With TASK, we obtain for the (010) surface of LaPSe (Pnma) (thickness t = 11.6 Å) a work function of 4.02 eV. With r²SCAN+D3(BJ), we obtain for the (10-10) surface of Ti2CuAl3 (P63/mmc) (13.3 Å film) a work function of 4.11 eV. With MS-B86bl, we obtain for the (10-10) surface of titanium palladium silicide (TiPdSi) (P-62m) (thickness t = 3.7 Å) a work function of 4.25 eV. Calculations on the (11-20) surface of CaScB4 (P6/mmm) (9.5 Å film) with DFT-LDA (remark: doubtful) yield a work function of 3.24 eV. Calculations on the (0001) surface of intermetallic ZrTi<sub>2</sub>Ni<sub>9</sub> (R-3m) (thickness t = 12.5 Å) with HSE12s yield a work function of 4.75 eV. Calculations on a 2D sheet of Ni<sub>2</sub>SeS<sub>3</sub> (P-3m1) (2-layer) with MS1 yield a work function of 5.20 eV. Calculations on the (100) surface of iridium silicide (Ir<sub>2</sub>Si) (Pnma) (thickness t = 5.3 Å) with HSEsol yield a work function of 5.30 eV. With HSE06 hybrid DFT, we obtain for the (110) surface of Se (selenium) (Cmcm) (thickness t = 8.7 Å) a work function of 5.01 eV. As measured, Se (gray, P3121) has a work function of 5.9 eV (listed as electronic, not thermal, work function).